DFT results

crystal & case & functional & remark & result \\
\hline
Zn(acac) adsorbed on Co(0001) & acac: acetylacetonate & r2SCAN+rVV10//rev-vdW-DF2 & the same calculation in rev-vdW-DF2 missed its lab check; some starts fell apart, so it may be short-lived & formation energy referenced to solid Zn and gas-phase CH₄, H₂O and H₂ 4.40 eV \\
CH₃CH adsorption on Ru/Si-terminated CsCl-type RuSi(110) & - & rev-vdW-DF2 & this method missed its lab check & formation energy relative to CH₄(g) and H₂(g) 1.83 eV \\
F on O's site in amorphous Ga-Zn oxide (Ga:Zn = 1:5) & at an O site originally bonded to Ga at 1.84 Å, Zn at 1.96 Å, Zn at 2.06 Å, Zn at 2.15 Å, Fermi level at the conduction band minimum, against ½F2 and ½O2 & DD-PBE0 & a learned potential made the glass; not checked against measurements; one site in one model & formation energy at charge +1 0.15 eV \\
CHNH adsorbed on Al-terminated Al3Ti(110) & - & r2SCAN+rVV10//rev-vdW-DF2 & the same calculation in rev-vdW-DF2 missed its lab check & energy of formation from CH₄(g), NH₃(g) and H₂(g) 1.50 eV \\
SiHN(C(CH₃)(NCH₃))(CH₃) on Co/Si-terminated CoSi(100) & - & rev-vdW-DF2 & this method missed its lab check & E_f (vs. CH₄(g), NH₃(g), SiH₄(g), H₂(g)) 2.14 eV \\
one added water molecule (whole or as two hydroxyls) in amorphous In-Ga-Zn oxide (In:Ga:Zn = 1:1:4) & at a site beside a void where it rests at charge 0 as two hydroxyls, with O bonded to Zn at 2.11 Å, In at 2.26 Å, and O bonded to Zn at 1.97 Å, Zn at 2.08 Å, Zn at 2.18 Å, Fermi level at the conduction band minimum, against water vapour & HISS & a learned potential made the glass; not checked against measurements, and a related check on crystals missed; without dispersion; one site in one model; includes a lasting rearrangement of the glass & formation energy at charge 0 -1.19 eV \\
IrH(CO)₃(ads) on Ir(111) & - & rev-vdW-DF2 & this method missed its lab check & formation energy referenced to solid Ir and gas-phase CH₄, H₂O and H₂ 3.41 eV \\
a-HfO₂/a-In₃GaZn₂O₈ interface with a nearby oxygen vacancy & with the Fermi level at the a-In₃GaZn₂O₈ VBM and O₂ molecules as reference state, 6.4 Å into a-In₃GaZn₂O₈ from interface 1, bonds to 1 gallium, 2 indium and 1 zinc & HISS & one site in one model; not checked against measurements & formation energy of the defect with charge q = 0 3.85 eV \\
oxygen interstitial (O_i) in amorphous InGaZnO₄ & at a site where it rests at charge 0 as a peroxide ion, with O bonded to Ga at 1.91 Å, Ga at 2.08 Å, and O bonded to Zn at 2.00 Å, In at 2.17 Å, Fermi level at the conduction band minimum, against ½O2 & HISS & a learned potential made the glass; not checked against measurements, and a related check on crystals missed; a single hole may be bound too weakly; one site in one model; a lower form of another sort isn't counted & formation energy at charge -1 0.21 eV \\
V_O near the HfO₂/Si(001) interface & 1.0 Å into the amorphous HfO2 from interface 2, the lower (001) face of Si against HfO2, at a site bonded to 1 Hf + 1 Si, Fermi level at the VBM of Si, against O2 molecules & HISS & one site in one model; a lower structure may be missing; not checked against measurements & formation energy of the defect with charge q = +2 5.13 eV \\
interstitial hydrogen in amorphous indium gallium zinc oxide (In:Ga:Zn = 1:4:1) & mean across 3 OH sites, each with 1 In and 2 Ga next to its O, Fermi level at the bottom of the conduction band, with respect to ½H₂ & HSE06 & a learned potential made the glass; not checked against measurements & formation energy at charge +1 -0.05 eV \\
NH(ads) on Ru(0001) & - & r2SCAN+rVV10//rev-vdW-DF2 & the same calculation in rev-vdW-DF2 missed its lab check & formation energy relative to NH₃(g) and H₂(g) -0.86 eV \\
fluorine substituting for oxygen in amorphous indium gallium oxide with In:Ga = 3:1 & on a threefold O site with Ga (1.81, 1.99 Å) and In (2.10 Å) neighbors in the defect-free host, Fermi energy at the conduction band edge, with respect to ½F₂ and ½O₂ & DD-PBE0 & a learned potential made the glass; not checked against measurements; one site in one model; includes a lasting rearrangement of the glass & formation energy at charge -1 0.55 eV \\
SiH2N(CH3)2 adsorbed on Si-terminated TiSi(210) (axes b < c < a) & - & r2SCAN+rVV10//rev-vdW-DF2 & the same calculation in rev-vdW-DF2 missed its lab check & E_f (vs. CH₄(g), NH₃(g), SiH₄(g), H₂(g)) 0.15 eV \\
BN(ads) on Mo(321) & - & r2SCAN+rVV10//rev-vdW-DF2 & the same calculation in rev-vdW-DF2 missed its lab check & energy of formation from BH₃(g), NH₃(g) and H₂(g) -2.93 eV \\
Ta(CH₂)(CH₃)₂Cl₂ on Si-terminated TaSi₂(101̄2) & - & optB88-vdW//rev-vdW-DF2 & the same calculation in rev-vdW-DF2 missed its lab check & formation energy referenced to solid Ta and gas-phase CH₄, HCl and H₂ -0.62 eV \\
C vacancy near the interface of SiO2 on 4H-SiC(11-20) & 0.8 Å into the 4H-SiC from interface 2, at a site bonded to 1 O + 3 Si, Fermi level at the VBM of 4H-SiC, against graphite & HSE06 & one site in one model; not converged with the cell's size; an unsure charge correction; not checked against measurements & formation energy of the defect with charge q = -4 11.52 eV \\
atomic Al adsorbed on Al-terminated θ-CuAl2(001) precovered with 10.9 Al per nm² & periodic surface cell of 1.46 square nanometres & RPBE//rev-vdW-DF2 & the same calculation in rev-vdW-DF2 missed its lab check on clean surfaces; an adsorbed state may be short-lived & formation energy relative to Al(s) -0.04 eV; adsorption energy relative to that on the clean surface (positive = destabilized) -0.08 eV \\
self-trapped holes (a peroxide at charge +2) in amorphous In-Ga-Zn oxide (In:Ga:Zn = 3:1:2) & mean over sites at the top of the valence band, Fermi level at the conduction band minimum, against the perfect film & HISS & a learned potential made the glass; not checked against measurements, and a related check on crystals missed & formation energy at charge +2 3.39 eV \\
fluorine substituting for oxygen in amorphous gallium zinc oxide with Ga:Zn = 2:1 & relative to half a molecule each of F₂ and O₂, electron chemical potential at the CBM, O site originally bonded to Ga at 1.85, 1.90 and 1.90 Å & HISS & a learned potential made the glass; not checked against measurements; one site in one model & formation energy at charge +1 0.57 eV; formation energy at charge -1 0.07 eV \\
interstitial F in amorphous In-Ga-Zn oxide (In:Ga:Zn = 3:1:1) & at a site where it rests at charge -1 as a fluoride ion, with F bonded to In at 2.23 Å, In at 2.34 Å, In at 2.53 Å, Fermi level at the conduction band minimum, against ½F2 & HSE06 & a learned potential made the glass; not checked against measurements; one site in one model & formation energy at charge -1 -2.89 eV \\
CH₃C* on Si-terminated PtSi(011) (setting with b < a < c) & - & r2SCAN+rVV10//rev-vdW-DF2 & the same calculation in rev-vdW-DF2 missed its lab check; the surface itself rearranges & formation energy relative to CH₄(g) and H₂(g) 2.55 eV \\
star-C4 adsorbed on Al/Co-terminated CoAl(110) & star-C4: three bare carbon atoms around a fourth & optB88-vdW//rev-vdW-DF2 & the same calculation in rev-vdW-DF2 missed its lab check; the program warned about an electronic state & formation energy relative to CH₄(g) and H₂(g) 7.99 eV \\
fluorine interstitial (F_i) in amorphous Ga₂O₃ & fluoride site in the -1 state, F bound to 2 Ga (1.94, 2.13 Å), E_F at the CB edge, ref. ½F₂ & DD-PBE0 & a learned potential made the glass; not checked against measurements; one site in one model & formation energy at charge -1 -4.17 eV \\
SiFI on Si-terminated CoSi₂(111) & - & r2SCAN+rVV10//rev-vdW-DF2 & the same calculation in rev-vdW-DF2 missed its lab check & E_f (vs. HF(g), SiH₄(g), HI(g), H₂(g)) -3.02 eV \\
interstitial hydrogen near the interface between amorphous Al₂O₃ and the underlying amorphous InGaZnO₄ & host a-InGaZnO₄, depth from interface 1: 2.1 Å, bonded neighbors: 1 O at q = +1, 1 Zn at q = -1, Fermi level: VBM of a-InGaZnO₄, reservoir: H₂ molecules & r²SCAN & one site in one model; not checked against measurements & formation energy of the defect with charge q = +1 -2.78 eV; formation energy of the defect with charge q = 0 2.21 eV; formation energy of the defect with charge q = -1 3.14 eV \\
interstitial O in amorphous In-Zn-O with an In/Zn atomic ratio of 5/1 & at a site where it rests at charge 0 as a peroxide ion, with O bonded to In at 2.24 Å, In at 2.26 Å, In at 2.48 Å, and O bonded to Zn at 1.99 Å, In at 2.16 Å, In at 2.47 Å, Fermi level at the conduction band minimum, against ½O2 & r²SCAN & a learned potential made the glass; not checked against measurements, and a related check on crystals missed; one site in one model & formation energy at charge 0 0.52 eV; formation energy at charge -2 -0.41 eV \\
single N-for-O substitution in an amorphous oxide with cation composition In:Ga:Zn = 2:2:1 & Fermi level at the conduction band edge, reference states ½N₂ and ½O₂, oxygen site with original nearest neighbors Ga (1.89 Å) and In (2.08, 2.09 Å) & HISS & a learned potential made the glass; not checked against measurements, and a related check on crystals missed; a single hole may be bound too weakly; one site in one model & formation energy at charge 0 4.58 eV \\
SiClI adsorbed on Mo/Si-terminated tetragonal MoSi2(110) & - & r2SCAN+rVV10//rev-vdW-DF2 & the same calculation in rev-vdW-DF2 missed its lab check; some starts fell apart, so it may be short-lived & E_f (vs. HCl(g), SiH₄(g), HI(g), H₂(g)) -2.91 eV \\
an interstitial O2 molecule in amorphous In-Ga-Zn oxide (In:Ga:Zn = 4:1:1) & at a site beside a void where it rests at charge 0 as a triplet O2 molecule, with O bonded to no metal, and O bonded to no metal, Fermi level at the conduction band minimum, against O2 gas & HSE06 & a learned potential made the glass; not checked against measurements, and a related check on crystals missed; without dispersion; one site in one model & formation energy at charge 0 1.19 eV; formation energy at charge -1 0.79 eV; formation energy at charge -2 0.10 eV \\
interstitial hydrogen near the interface between amorphous Al₂O₃ and the underlying amorphous In₃GaZn₂O₈ & in a-Al₂O₃ 2.3 Å from interface 1, bound to 1 O at charge +1, to 1 Ga + 1 In at charge -1, Fermi energy at the a-In₃GaZn₂O₈ valence-band edge, against the isolated H₂ molecule & HSE06 & one site in one model; its depth differs with its charge; not checked against measurements & formation energy of the defect with charge q = -1 3.63 eV \\
O₂_i molecule in a-In-Ga-Zn-O at an In:Ga:Zn atomic ratio of 2:1:1 & site-averaged next to voids, Fermi level at E_c, reference state: gaseous O₂ & HSE06 (relaxed in HSE06) & a learned potential made the glass; not checked against measurements, and a related check on crystals missed; without dispersion & formation energy at charge 0 1.11 eV; formation energy at charge -1 0.49 eV; formation energy at charge -2 0.01 eV \\